{"formula": "cubic Al5 Mn24", "sg": "#217", "xc": "DFT-r2SCAN", "cell volume per atom [Å^3/atom]": 13.5}
{"formula": "monoclinic Ba2 Mg2 O11 P2 Se1", "sg": "#14", "xc": "DFT-r2SCAN", "cell volume per atom [Å^3/atom]": 14.5}